First-principles data

- grain-boundary Cl in fcc Ir, S11 (113)[1-10] symmetric tilt boundary, substituting for Ir 1.6 Å from the boundary plane, one solute atom per 0.86 nm²: r2SCAN (remark: this method missed its lab check) segregation energy ΔE_seg from a bulk Ir substitutional site (negative if bound) -0.52 eV